Simulation summary

formula  symmetry  system  functional  remark  result
an adlayer of atomic C on Si-terminated tetragonal WSi2(112)  -  1.24 nm² cell  rev-vdW-DF2  the surface itself rearranges  WF at 9.6 per nm² 4.81 eV; mean Bader charge per adsorbate at 9.6 per nm² -2.12 e
cubic Nb  Im-3m  free-standing [110] NW (diameter 0.83 nm), periodic cell containing 14 atoms  RPBE on rescaled r2SCAN geometries  this method missed its lab check on elements' work functions  workfunction ϕ 3.30 eV
clean Al(110) surface after uptake of 13.3 F atoms/nm²  -  0.90 nm² slab cell  r2SCAN+rVV10  a rebuilt layer, which a real surface needn't reach; this method missed its lab check on level shifts  electronic work function 4.95 eV; work function change relative to the unmodified surface 0.78 eV
CH<sub>3</sub>O/HfN(100), Hf/N-terminated surface  -  slab cell with a surface area of 1.03 nm²  rev-vdW-DF2  the surface itself rearranges; lies above a mixture of thinner and denser layers in rev-vdW-DF2; the program warned about an electronic state  WF at 10.7 per nm² 3.13 eV; mean Bader charge per adsorbate at 10.7 per nm² -0.61 e
IrAl  Pm-3m  free-standing 0.57 nm diameter [110] nanowire, 8 atoms per repeat, as Al4Ir4  RPBE on rescaled r2SCAN geometries  this method missed its lab check on elements' work functions; counted from a Fermi level inside its gap  workfunction ϕ 4.48 eV
one Re atom on free-standing graphene with a six-atom hole (one ring) whose 6 rim atoms are replaced by N  -  where it lands, in a periodic sheet of 66 atoms  r2SCAN+rVV10  -  work function on the side with the atom 4.11 eV
hexagonal Os  P6<sub>3</sub>/mmc  free-standing (11-20) slab, 1.1 nm thick,, 8-layer slab  r2SCAN  this method missed its lab check on elements' work functions; the relaxation wasn't fully converged; magnetic here, unlike the bulk, perhaps spuriously  workfunction ϕ 4.79 eV
C<sub>2</sub>H<sub>5</sub>/RhAl(110), Al/Rh-terminated surface  -  slab cell with a surface area of 1.01 nm²  rev-vdW-DF2  -  WF at 4.9 per nm² 4.35 eV; mean Bader charge per adsorbate at 4.9 per nm² -0.21 e; WF at 5.9 per nm² 4.23 eV; mean Bader charge per adsorbate at 5.9 per nm² -0.24 e; WF at 6.9 per nm² 4.33 eV; mean Bader charge per adsorbate at 6.9 per nm² -0.40 e
cubic Mo  Im-3m  free-standing (100) slab, 1.1 nm thick,, slab of 7 atomic layers, ordered N adlayer (10.1 atoms/nm²) on the top surface  RPBE on rescaled r2SCAN geometries  this method missed its lab check on elements' work functions  mean work function φ (upper and lower surfaces) 3.56 eV
one Hf atom on defect-free freestanding single-layer 1T-TiS<sub>2</sub>  -  adsorption configuration, supercell of 48 atoms excluding the adatom  r2SCAN+rVV10  -  work function on the side with the atom 4.88 eV
NH<sub>2</sub>/CoSi(100), Co/Si-terminated surface  -  slab cell with a surface area of 1.17 nm²  rev-vdW-DF2  the surface itself rearranges  WF at 8.5 per nm² 2.66 eV; mean Bader charge per adsorbate at 8.5 per nm² -0.67 e; WF at 10.2 per nm² 2.83 eV; mean Bader charge per adsorbate at 10.2 per nm² -0.65 e; WF at 11.1 per nm² 2.92 eV; mean Bader charge per adsorbate at 11.1 per nm² -0.66 e
P/Rh(111) adlayer system with atomic P  -  slab cell with a surface area of 1.01 nm²  rev-vdW-DF2  the surface itself rearranges  WF at 19.9 per nm² 4.89 eV; mean Bader charge per adsorbate at 19.9 per nm² 0.06 e
CH<sub>3</sub>O/NiAl(110), Al/Ni-terminated surface  -  slab cell with a surface area of 0.94 nm²  rev-vdW-DF2  the surface itself rearranges  WF at 8.5 per nm² 2.83 eV; mean Bader charge per adsorbate at 8.5 per nm² -0.87 e; WF at 9.6 per nm² 2.76 eV; mean Bader charge per adsorbate at 9.6 per nm² -0.86 e
layer of adsorbed CH<sub>3</sub>C on Si-terminated ZrSi<sub>2</sub>(021) (lattice parameters c < a < b)  -  slab cell with a surface area of 0.92 nm²  rev-vdW-DF2  -  WF at 4.4 per nm² 4.03 eV; mean Bader charge per adsorbate at 4.4 per nm² -1.65 e; WF at 5.5 per nm² 4.03 eV; mean Bader charge per adsorbate at 5.5 per nm² -1.63 e; WF at 6.6 per nm² 3.91 eV; mean Bader charge per adsorbate at 6.6 per nm² -1.60 e
overlayer of CH<sub>3</sub>O on the TiSi<sub>2</sub>(131) slab terminated by both Si and Ti atoms (Strukturbericht C54, bulk axes a < b < c)  -  slab cell with a surface area of 1.11 nm²  rev-vdW-DF2  the surface itself rearranges  WF at 8.1 per nm² 3.03 eV; mean Bader charge per adsorbate at 8.1 per nm² -0.70 e
adlayer of tmm on Ru(0001)  -  1.02 nm² cell, tmm: trimethylenemethane  rev-vdW-DF2  a forced packing, past saturation; lies above a mixture of thinner and denser layers in rev-vdW-DF2  WF at 4.9 per nm² 4.46 eV; mean Bader charge per adsorbate at 4.9 per nm² -0.46 e